Computed values

* cubic Rh(111) slab in #225, assuming the surface does not reconstruct: r²SCAN+rVV10 on rescaled PBEsol geometries (remark: not checked against measurements) surface energy γ 2.62 J m⁻²
* TiN(111)–orthorhombic Hf₀.₅Zr₀.₅O₂–TiN(111) sandwich structure with its oxygen content raised by 5.6 atoms/nm², mean line of the regular O atoms 3 to 5.5 Å from the metal in the orthorhombic Hf0.5Zr0.5O2 in a stack: PBEsol ΔSCF on r²SCAN geometries (remark: one small model of the interface; the oxide has a head-to-head domain wall; the oxide's binding energies are probably too high) binding energy of the oxygen 1s core level from the Fermi energy, calibrated using one experimental line 531.77 eV
* reduced-density amorphous SiO₂, reaction Si-O + HF → Si-F + H-O of one molecule with one Si-O bond, at one 1.63 Å bond picked for a low product, with the attacked Si bonded to 4 O, and the leaving O to 2 Si at an angle of 160° to the bond, at the transition state: r²SCAN+rVV10 (remark: the glass is a bond-switching model) imaginary frequency ν‡ with the rest of the glass network frozen 441 cm-1, Si···O separation of the attacked centre and the leaving atom 1.83 Å, distance between the attacked Si and the F of the molecule 1.89 Å, distance of the transferred hydrogen atom from the molecule's fluorine atom 1.15 Å, internuclear distance r from the migrating H to the leaving-group O 1.21 Å
* cubic AlRu in #221, Au substituting for Ru: optB86b-vdW on r²SCAN geometries (remark: not checked against measurements) dissolution energy of Au with elemental bulk Au and Ru as reference states -0.22 eV
* the reaction C2H5* → C2H4* + H* on Mo(321): rev-vdW-DF2 (remark: this method missed its lab check) transition-state energy relative to the adsorbed reactant 0.19 eV
* protonolysis reaction IrF₆(g) + N₂H₄(g) → Ir(NH₂NH)F₅(g) + HF(g): ωB97M-V//ωB97X-D3(BJ) (remark: this method missed its lab check on activation energies; spin-contaminated; one step's saddle wasn't found in DFT; strong spin-orbit coupling is left out) transition-state enthalpy at 298 K (relative to the separated reactants, doublet path, step 1 of 2) -111.2 kJ/mol
* amorphous InGaZnO_x (In/Ga/Zn molar ratio 4/1/1), H atom (neighbours In at 1.86 Å (which has 4 O), In at 2.21 Å (5 O), In at 2.26 Å (4 O); nearest O at 2.46 and 2.70 Å) at an O vacancy holding two H (charge +2; as one H on metal and a hydroxyl; the missing O was bonded to 4 In; nearest metals In at 2.1 Å, In at 2.2 Å, In at 2.3 Å, In at 2.7 Å and In at 3.6 Å): r²SCAN (remark: such values missed their lab check, which had only other elements; a learned potential made the glass; includes a lasting rearrangement of the glass) C_Q(²H) 0.035 MHz, quadrupole asymmetry parameter η 0.51
* Si dangling bond (three O back bonds) near the interface of SiO₂ with the polar faces of 4H-SiC, 4.6 Å into the amorphous SiO2 from interface 1, the Si face, (0001), of 4H-SiC against SiO2, total charge 0, reaction: Si• + H2O → Si-OH + H: r²SCAN+rVV10 + transition-state theory with a kT/h prefactor (remark: one path at one site in one model; a higher saddle may be missing; more than one step, with one saddle converged; not checked against measurements) log10 of the ZPE-corrected forward rate constant in s⁻¹ at 125 °C 5.7, log10 of the ZPE-corrected forward rate constant in s⁻¹ at 400 °C 8.8, log10 of the backward rate constant in s⁻¹, including ZPE correction, at 125 °C -4.1, log10 of the backward rate constant in s⁻¹, including ZPE correction, at 400 °C 3.1
* amorphous Si₃N₄ with surface NH₂ (4.3 nm⁻²) and NH (4.3 nm⁻²), band of the bend of NH bonded to two Si (the 2nd highest in wavenumber of 3 such; 3 modes per cell), 1.2 nm² supercell: rev-vdW-DF2 (remark: such values missed their lab check in r2SCAN+rVV10; one small patch, and a learned potential made the glass) intensity-weighted mean harmonic frequency 1078 cm-1
* gas-phase reaction Ga(hfac)3 → Ga(hfac)2 + hfac, hfac: hexafluoroacetylacetonato: a collision-limit estimate on ωB97M-V//PBE0-D3(BJ) (remark: not checked against measurements) maximum possible log10 k∞ at 200 °C, k∞ in s⁻¹ -22.5, maximum possible log10 k∞ at 300 °C, k∞ in s⁻¹ -14.8, maximum possible log10 k∞ at 400 °C, k∞ in s⁻¹ -9.3
* pair of neutral Ti and Au atoms in vacuum, most stable electronic state found within the spin-unrestricted approach: scalar-relativistic r²SCAN ⟨S²⟩(R = 0.7 Å) 3.77, ⟨S²⟩(R = 0.8 Å) 3.77, ⟨S²⟩(R = 0.9 Å) 3.77, ⟨S²⟩(R = 1 Å) 3.77, ⟨S²⟩(R = 1.1 Å) 3.77, ⟨S²⟩(R = 1.2 Å) 3.77
* amorphous ternary oxide containing indium and gallium in a mole ratio of 1 to 1, Ga atom (with a share of the trapped electrons; neighbours O at 1.84, 1.94, 2.04 and 2.12 Å; nearest metal In at 2.76 Å; 1.73 Å from the defect) at an O vacancy (charge 0; the missing O was bonded to 3 In and 1 Ga; nearest metals Ga at 1.7 Å, In at 2.0 Å, In at 2.5 Å, In at 2.7 Å and In at 3.2 Å): r²SCAN (remark: such values missed their lab check; a learned potential made the glass; it may ionize in a larger cell) ⁷¹Ga quadrupole coupling constant (C_Q) 12.7 MHz, quadrupole asymmetry parameter η 0.30